Q: What does PBEsol on HSE06 geometries give for the model's 14 Ge atoms bonded to three Ge and one O in the Ge in a stack of GeO₂-covered Ge(111) (remark: atoms' shifts narrowly missed their lab check; one small model of the interface)?
A: The average initial-state Ge 2p core-level shift relative to the mean binding energy inside the germanium is 0.08 eV, the minimum initial-state Ge 2p core-level shift relative to the mean line inside the Ge is -0.03 eV and the highest Ge 2p binding energy shift in the initial-state approximation, referenced to the average inside the germanium is 0.24 eV.

Task: estimate the HSE06-D3(BJ)//r2SCAN+rVV10 result for the reaction [C6H5N]H* + Hf(NMe2)4 → [C6H5N]Hf(NMe2)3* + HNMe2 (Hf(NMe2)4 = tetrakis(dimethylamido)hafnium) at a full inhibitor layer of aniline (bound by aniline + OH* → C6H6N* + H2O; 4.2 per nm²), less one molecule per cell, on amorphous HfO₂ surface bearing 6.7 OH groups per nm² (surface cell area 1.19 nm²) (remark: not checked against measurements; one patch of a glass that a learned potential made).
Answer: TS energy relative to separated reactants 0.45 eV, transition-state energy relative to the adsorbed state 1.46 eV, final-state energy with products adsorbed, relative to reactants at infinite separation 0.04 eV and reaction energy from the separated reactants to the separated products -0.16 eV

Q: What does LDA on r2SCAN geometries give for the extrinsic-type stacking fault on the (111) plane of aluminium arsenide (AlAs) in F4̄3m?
A: The change in electron potential energy across the fault in the direction of the cation face is 0.045 eV.

Task: estimate the r²SCAN result for an O atom (bonded to 2 In and 2 Zn; 2.66 Å from the defect) at interstitial H (charge -1; as a hydroxyl; nearest metals Zn at 2.6 Å, In at 2.7 Å, In at 2.7 Å, In at 2.7 Å and In at 2.9 Å) in melt-quenched amorphous InGaZnO₄ (quench rate 270 K/ps) (remark: not checked against measurements; a learned potential made the glass; it may ionize in a larger cell; metals trap two of the electrons, and in HSE06 such forms are almost never as stable as charge +1; without the cell's charged background, about 0.2 eV higher per unit of positive charge; with the core hole its sign may differ).
Answer: O 1s XPS binding energy shift (initial-state approximation) referenced to the mean of all O sites in the defect-free film -0.46 eV and ΔEB(O 1s, initial state) with respect to the same site in the defect-free cell 0.04 eV

Task: estimate the PBEsol on HSE06 geometries result for the model's 2 O atoms bonded to two Ga and one In in the amorphous In3GaZn2O8 in a stack of a-Al₂O₃ on a-In₃GaZn₂O₈ (remark: atoms' shifts narrowly missed their lab check; one small model of the interface).
Answer: mean initial-state ΔBE(O 1s) relative to the a-In₃GaZn₂O₈ interior average 0.70 eV, initial-state O 1s XPS shift (minimum, referenced to the average peak position inside the amorphous In₃GaZn₂O₈ film) 0.62 eV and highest initial-state O 1s CLS from the average line in the interior of the amorphous In₃GaZn₂O₈ 0.77 eV

Q: What does RPBE//rev-vdW-DF2 give for SiBr₂I(ads) → SiBrI(ads) + Br(ads) on hexagonal MoSi₂(101̄1) (Si termination) (remark: not checked against measurements; the surface itself rearranges)?
A: The ΔE_rxn (species adsorbed separately) is -0.71 eV.

Q: What does r2SCAN ΔSCF on HSE06 geometries give for an O atom (bonded to 2 Si at 1.60 Å with an angle of 163°; 5.5 Å from the defect's centre; 3.6 Å into the amorphous SiO2 from the interface) at interstitial H (charge +1; 4.8 Å into the amorphous SiO2 from the interface) in a stack of (001)Si/SiO₂ structure (model no. 3) (remark: atoms' shifts narrowly missed their lab check; one small model of the interface)?
A: The O 1s BE shift (reference: mean peak position inside the amorphous SiO₂, defect absent) is 0.54 eV.

Task: estimate the ωB97M-V//r2SCAN+rVV10 with a CCSD(T) cluster correction result for the reaction SiH3CH3(g) → SiH3* + CH3* (dissociative adsorption; SiH3 goes to the Ge atom and CH3 to the Si atom) at the two atoms of one dimer (bare Si and bare Ge) on otherwise H-covered Si(001)-2×1 (2.36 nm² cell) (remark: r2SCAN+rVV10 missed its lab check on barriers).
Answer: forward reaction barrier from the adsorbed state 1.46 eV, transition state energy with respect to the isolated reactants 0.91 eV, reverse barrier height Eb,rev 3.20 eV and overall activation energy, largest rise from any state to a later one 1.46 eV